spinel trizirconium tetranitride was studied in WC, where its calculated band gap equals 0.47 eV. When Zr3N4 (cubic (c-Zr3N4), I-43d) is measured, the band gap is 1.6 eV. A 2D slab of ZrSSe was studied in HSE06@PBE (remark: doubtful), where its electron affinity equals 4.64 eV. CsCl-type cobalt monosilicide (Pm-3m, #221) was studied in rSCAN, where its net magnetic moment equals 0.44 μB/atom. rhombohedral ordered Al0.5In0.5GaO3 (R3, #146) was studied in WC, where its calculated band gap equals 2.30 eV.